Formula & Space group & Theory & Result & lab value \\
\hline
L12 Ti3Al & Pm-3m & DFT-r2SCAN & density 4.29 g/cm³; energy above competing phases 30 meV/atom; states at Fermi level 1.00 per eV per atom & Ti3Al (α2, D0_19, P63/mmc): density = 4.183 g/cm³ \\
Ba2(BO3)Br & P-3m1 & DFT-r2SCAN & density 4.68 g/cm³; energy above competing phases -18 meV/atom; cohesive energy 5.84 eV/atom & - \\
CaNi$_2$Pt$_3$ & P6/mmm & DFT-r2SCAN & density 12.54 g/cm³; energy above competing phases 63 meV/atom; cohesive energy 5.24 eV/atom; states at Fermi level 0.58 per eV per atom & - \\
Co$_2$Ni$_7$H & P$\bar{3}$1m & DFT-r2SCAN & density 9.06 g/cm³; cohesive energy 4.42 eV/atom; states at Fermi level 0.992 per eV per atom & - \\
GdTa3Ge & Pmmn & DFT-r2SCAN & density 12.78 g/cm³; energy above competing phases 61 meV/atom; cohesive energy 6.70 eV/atom; states at Fermi level 0.76 per eV per atom & - \\
Ti2Cu & I4/mmm & DFT-PBE & density 5.70 g/cm³; energy above competing phases -29 meV/atom; cohesive energy 4.82 eV/atom; states at Fermi level 0.52 per eV per atom & - \\
Na$_2$Ag$_2$GeO$_4$ & Pban & DFT-r2SCAN & density 4.26 g/cm³; energy above competing phases 99 meV/atom; cohesive energy 3.82 eV/atom & - \\
Nb2Co3Ga & P63/mmc & DFT-r2SCAN & density 8.72 g/cm³; energy above competing phases 55 meV/atom; cohesive energy 5.20 eV/atom; states at Fermi level 0.70 per eV per atom & - \\
CaLu$_4$Au$_5$ & Cmcm & DFT-r2SCAN & density 12.63 g/cm³; energy above competing phases 15 meV/atom; cohesive energy 4.55 eV/atom; states at Fermi level 0.57 per eV per atom & - \\
MnAlB4 & P6/mmm & DFT-r2SCAN & density 4.13 g/cm³; cohesive energy 5.45 eV/atom; states at Fermi level 0.192 per eV per atom & - \\
LuS$_2$ & P2$_1$/c & DFT-PBE & density 6.87 g/cm³; energy above competing phases 81 meV/atom; cohesive energy 5.04 eV/atom & - \\
AlB2-type WB2 & P6/mmm & DFT-PBE & density 12.83 g/cm³; energy above competing phases 287 meV/atom; cohesive energy 7.05 eV/atom; states at Fermi level 0.46 per eV per atom & WB2 (hexagonal): density = 12.75 g/cm³ \\
SrZnGa & P6$_3$/mmc & DFT-r2SCAN & density 4.94 g/cm³; energy above competing phases 16 meV/atom; cohesive energy 2.44 eV/atom; states at Fermi level 0.73 per eV per atom & - \\
Tl3NbS4 & I-43m & DFT-PBE & density 5.79 g/cm³; energy above competing phases -65 meV/atom; cohesive energy 3.83 eV/atom & - \\
CsPbI$_3$ & P6$_3$/mmc & r2SCAN+rVV10 & density 5.10 g/cm³; energy above competing phases 39 meV/atom; cohesive energy 2.80 eV/atom & - \\
LaPtSb & F$\bar{4}$3m & r2SCAN+rVV10 & density 9.59 g/cm³; energy above competing phases 55 meV/atom; cohesive energy 5.65 eV/atom & - \\
Ba2Mn2CoAs2O2 & I4/mmm & DFT-r2SCAN & density 5.90 g/cm³; cohesive energy 4.39 eV/atom & - \\
Gd3Si5 & P-62m & DFT-PBE & density 6.25 g/cm³; cohesive energy 4.92 eV/atom; states at Fermi level 0.49 per eV per atom & - \\
Sr2NiO2Cl2 & I4/mmm & DFT-PBE & density 4.33 g/cm³; energy above competing phases 56 meV/atom; cohesive energy 4.52 eV/atom; states at Fermi level 0.36 per eV per atom & - \\
CsMn2F6 & Fd-3m & DFT-r2SCAN & density 4.02 g/cm³; energy above competing phases -25 meV/atom; cohesive energy 4.37 eV/atom; states at Fermi level 0.19 per eV per atom & - \\
KVHCl$_2$ & Cmcm & r2SCAN+U+rVV10 & density 2.60 g/cm³; energy above competing phases 38 meV/atom & - \\
CaLu$_2$HfO$_6$ & P$\bar{1}$ & DFT-r2SCAN & density 8.57 g/cm³; energy above competing phases 52 meV/atom; cohesive energy 7.12 eV/atom & - \\
TlLuSe$_2$ & R$\bar{3}$m & r2SCAN+rVV10 & density 8.09 g/cm³; energy above competing phases -75 meV/atom & - \\
Mn$_2$PI & P$\bar{3}$m1 & r2SCAN+rVV10 & density 5.04 g/cm³; energy above competing phases 46 meV/atom; cohesive energy 3.61 eV/atom & - \\
Cu$_2$FeNbS$_4$ & P$\bar{4}$2m & DFT-PBE & density 3.95 g/cm³; energy above competing phases 89 meV/atom; cohesive energy 4.46 eV/atom & - \\
K$_3$Fe$_2$S$_4$ & P$\bar{1}$ & DFT-r2SCAN & density 2.40 g/cm³; energy above competing phases 40 meV/atom; cohesive energy 3.72 eV/atom & - \\
Fe$_4$Pt & R$\bar{3}$m & DFT-r2SCAN & density 10.91 g/cm³; energy above competing phases 8 meV/atom; cohesive energy 5.04 eV/atom; states at Fermi level 0.49 per eV per atom & - \\
CsK$_2$LiSe$_4$ & Ccce & DFT-r2SCAN & density 3.15 g/cm³; cohesive energy 2.84 eV/atom & - \\
Fe$_8$Si$_3$O$_{16}$ & P1 & r2SCAN+U & density 4.50 g/cm³; energy above competing phases 63 meV/atom & - \\
ThCo$_3$Ni$_2$ & P6/mmm & r2SCAN+rVV10 & density 10.52 g/cm³; energy above competing phases 6 meV/atom; cohesive energy 5.38 eV/atom; states at Fermi level 0.79 per eV per atom & - \\
Cs2HfTe3 & C2/m & DFT-PBE & density 4.14 g/cm³; cohesive energy 3.47 eV/atom & - \\
L12 LaTl$_3$ & - & DFT-r2SCAN & density 10.86 g/cm³; energy above competing phases -66 meV/atom; cohesive energy 2.97 eV/atom; states at Fermi level 0.54 per eV per atom & - \\